Simulation summary

Within r2SCAN meta-GGA, K2ScInCl6 (space group #148) (remark: doubtful) is found to have a harmonic mean of the directional hole effective masses of 1.166 m0.